First-principles data

PBE gives Zr3HfN4 (space group Cmmm) ((010) in-plane biaxial strain of -0.8%) a longest Zr bond length in the first coordination shell of 2.335 Å and an ε⊥ (normal to the (010) plane) of 0.308 %.
LDA gives Sn4Ni4AuAg (space group Pm) (-1.2% [010] uniaxial strain) an a of 5.254 Å, a lattice parameter b of 4.163 Å, a unit-cell edge length c of 7.353 Å, a crystal density of 10.47 g/cm³, a mean nearest-neighbor separation of 2.543 Å and a smallest first-neighbour distance of nickel of 2.454 Å.
Stillinger-Weber (force field) gives Cd4HgS5 (space group I-4m2) (+4.5% shear strain between [100] and [001]) an E(ε) − E(0) of 6.669 meV per atom and a shearing stress (τ) of 1.901 GPa.
PBEsol gives InSrRbP2 (space group P-4m2) (remark: doubtful) a hole effective mass mh* harmonically averaged over directions of 3.709 m_0.
vdW-DF-cx predicts that GeBi3SbS7 (space group P3m1) has a computed minimum direct energy gap of 0.521 eV.
PET-OMat-S (machine-learned potential) predicts that theta-Ga2Cu ((001) in-plane biaxial strain of +4.5%) (remark: without LO-TO splitting) has a highest optical phonon frequency at Γ of 222 cm⁻¹.
PBE predicts that RbGeBrI2 (space group Cm) (+2.4% [001] uniaxial strain) has a computed minimum direct energy gap of 1.501 eV.
PET-OMAD-S (machine-learned potential) gives BiTlCs2F6 (space group Fm-3m) (remark: without LO-TO splitting) a highest optical phonon frequency at Γ of 455 cm⁻¹.
HSE06 predicts that wurtzite CuCl (space group P63mc) has a computed minimum direct energy gap of 2.371 eV. As measured, CuCl (F-43m) has a band gap of 3.4 eV (direct).
PBE gives InSc2YN4 (space group I-4m2) a hole effective mass mh* harmonically averaged over directions of 0.394 m_0.
PBEsol predicts that Ru3ZrC (space group Pm-3m) (external pressure of 2 GPa) has a DOS within ~0.2 eV of EF of 0.288 states/eV per atom.
PBEsol gives SiO2 (space group Ima2) ((001) in-plane biaxial strain of -1.2%) a longest O bond length in the first coordination shell of 1.624 Å and an ε⊥ (normal to the (001) plane) of -0.215 %.
PBE gives PbAuYMg (space group F-43m) (ε_biax = +2% in the (001) plane, all other strains zero) an E(ε) − E(0) of 5.744 meV per atom and an average in-plane stress (tensile positive) of 2.267 GPa.
MACE-MPA-0 (machine-learned potential) gives CaHfPd4P4 (space group C2/m) (+2% uniaxial strain along [010], other dimensions held) an E(ε) − E(0) of 2.964 meV per atom and a uniaxial normal stress (compression negative) of 2.889 GPa.
r²SCAN predicts that VTaO5 (space group P2/m) (external pressure of 10 GPa) has an a of 3.685 Å, a lattice parameter b of 3.581 Å, a unit-cell edge length c of 12.50 Å, a crystal density of 6.377 g/cm³, a mean nearest-neighbor separation of 1.825 Å and a smallest first-neighbour distance of oxygen of 1.740 Å.
MACE-MPA-0 (machine-learned potential) predicts that GeHfO4 (space group P-6m2) has a formation energy from the elements of -2.6 eV atom⁻¹.